Calculated properties

[MACE-MPA-0+D3(BJ) (machine-learned potential)] trigonal Cd1 Mg3 O6 Zn2 (P3m1) (remark: without LO-TO splitting): ω_max(Γ) = 602 cm-1
[MACE-MPA-0+D3(BJ) (machine-learned potential)] cubic Ba1 Hf1 Mg1 O6 Ti1 (F4̄3m) (remark: without LO-TO splitting): ω_max(Γ) = 844 cm-1
[PBE+D3(BJ)] Bi4O3Se3 (C2), on the lattice of Bi4O3S3 (remark: without LO-TO splitting): ω_max(Γ) = 387 cm-1
[PET-OMat-S (machine-learned potential)] orthorhombic Al1 Ga1 Se3 (Imma) (remark: without LO-TO splitting): ω_max(Γ) = 345 cm-1